Simulation summary

Within r2SCAN on r2SCAN+rVV10 geometries, the adsorbed product of the step O-H* + ZrCl4 → O-ZrCl3* + HCl on a-HfO₂ (6.7 OH/nm²) (surface concentration Γ = 0.84 nm⁻²) (remark: one small patch, and a learned potential made the glass; the product may have lower forms) is found to have a vacuum-level shift upon adsorption (vs. the adsorbate-free surface) of 1.29 eV.
Within r2SCAN on r2SCAN+rVV10 geometries, the adsorbed product of the step O-SiH2I* + O3 → O-SiHI(OOOH)* (earlier: SiH2I2 binds at O-H and loses I as HI) on (101) face of alpha-cristobalite SiO₂ carrying 4.9 hydroxyls per square nanometre as single silanols (surface concentration Γ = 0.61 nm⁻²) (remark: the product may have lower forms) is found to have a vacuum-level shift upon adsorption (vs. the adsorbate-free surface) of 0.07 eV.
Within r2SCAN on r2SCAN+rVV10 geometries, intact adsorbed BuNH2 on surface-hydroxylated m-ZrO₂(1̄11) (4.5 OH_br/nm²) (surface concentration Γ = 0.75 nm⁻²) (remark: a bond of the surface opens) is found to have a vacuum-level shift upon adsorption (vs. the adsorbate-free surface) of -0.30 eV.
The adsorbed product of the step O-H* + MgCp2 → O-Mg(C5H5)* + CpH on hydroxylated wurtzite ZnO(10-10), with 3.0 terminal OH, 3.0 bridging OH and 3.0 H2O per nm² (coverage 0.75 per nm²) was studied in r2SCAN on r2SCAN+rVV10 geometries (remark: the product may have lower forms), where its vacuum-level shift upon adsorption (vs. the adsorbate-free surface) equals 0.50 eV.